Computed values

[DFT-PBEsol] Ge2Si5 in C2/m, monoclinic, (001) facet, 17.6-Å-thick slab passivated with hydrogen: electron affinity χ = 3.83 eV
[DFT-r2SCAN] AlInP2 in I-42d, tetragonal, (110) facet, 6.0 Å slab: electron affinity χ = 4.65 eV
[DFT (LDA)] Bi3AsSe3 in P2_1/m, monoclinic, (010) facet, 10.5 Å slab: electron affinity χ = 4.47 eV
[DFT-PBEsol] Sn3CdSe4 in P4/mmm, tetragonal, (110) facet, 5.9 Å slab: electron affinity χ = 3.85 eV
[r²SCAN+rVV10] ZnPbSeTe in P3m1, trigonal, 2D sheet, 1 monolayer (remark: doubtful): electron affinity χ = 4.30 eV
[DFT-HSE06] Ga3P2As in Cc, monoclinic, (010) facet, 11.7 Å slab: electron affinity χ = 3.91 eV
[DFT-HSE06] BaKSb in F-43m, cubic, (110) facet, 11.5 Å slab: electron affinity χ = 2.01 eV
[DFT-r2SCAN] Sr3SiO in Pnma, orthorhombic, (001) facet, 3.5 Å slab: electron affinity χ = 2.25 eV
[DFT-r2SCAN] In3NP2 in Cmc2_1, orthorhombic, (110) facet, 3.8 Å slab: electron affinity χ = 3.43 eV
[DFT-r2SCAN] TlBa2PCl2 in P-6m2, hexagonal, (11-20) facet, 4.4 Å slab: electron affinity χ = 2.28 eV
[DFT-PBEsol] HgSe, 2D sheet: electron affinity χ = 4.04 eV
[DFT-r2SCAN] GdNbO4 in I41/a, (101) surface, 14.2 Å film: electron affinity χ = 1.54 eV
[DFT-HSE06] Mn2GeI6, 2D sheet: electron affinity χ = 2.78 eV
[DFT-HSE06] LaAcS4 in Cm, monoclinic, (010) facet, 7.7 Å slab: electron affinity χ = 2.43 eV
[DFT-HSE06] Bi2Ba5O2 in C2/m, monoclinic, (010) facet, 8.3 Å slab: electron affinity χ = 2.21 eV
[DFT-HSE06] ZrTiO4 in P-421m, (100) surface, 9.4 Å film: electron affinity χ = 3.97 eV
[SOGGA] Bi2O2BrI, 2D sheet (remark: doubtful): electron affinity χ = 4.99 eV
[vdW-DF2] ZnTl2SiTe4 in I-42m, tetragonal, (100) facet, 12.5 Å slab: electron affinity χ = 4.94 eV
[DFT-PBEsol] La2Si2O7 in C2/m, (110) surface, 11.4 Å film: electron affinity χ = 1.40 eV
[WC] Hg2CdS3 in I-4m2, tetragonal, (100) facet, 8.3 Å slab: electron affinity χ = 4.73 eV
[AM05] SnHgNa2Se4 in I-4, tetragonal, (100) facet, 16.8 Å slab: electron affinity χ = 4.10 eV
[HSE12s] Ag2BiSbSe4 in Imma, (110) surface, 5.7 Å film: electron affinity χ = 3.35 eV
[DFT-PBEsol] Al3GaN3As in P3m1, trigonal, (11-20) facet, 4.9 Å slab: electron affinity χ = 4.15 eV
[r²SCAN+SOC] MgBaAsF in P4/nmm, tetragonal, (100) facet, 13.1 Å slab: electron affinity χ = 2.08 eV